Simulation summary

Calculations on Au2HfSe3 (space group C2/m, no. 12) with HSE06 yield a mean bond length between the Au site and its 7 nearest neighbours of 2.879 Å.